Simulation summary

Calculations on the reaction Ca-O + H2O → Ca-OH + H-O of one molecule with one Ca-O bond in a-CaMgSi2O6 (at one 2.36 Å bond picked as typical, with the attacked Ca bonded to 6 O, and the leaving O to 1 Si, 1 Mg and 1 Ca at angles of 104° and 129° to the bond, at the transition state) with r2SCAN+rVV10 (remark: a learned potential made the glass; other bonds change too; the attacked bond doesn't fully break) yield an atoms-in-molecules (AIM) charge on the Ca undergoing attack of 1.62 e, a Bader effective charge of the departing O atom of -1.53 e, a Bader charge q of the O from the incoming molecule of -1.42 e and a q_Bader(transferred H) of 0.68 e.